Calculated properties

SnGaAg4 (Imma, orthorhombic) | r2SCAN | mean atomic volume 18.7 A^3/atom
Na3Nd2YTe6 (C2/m) | r²SCAN+rVV10 | effective mass of electrons 0.45 m_e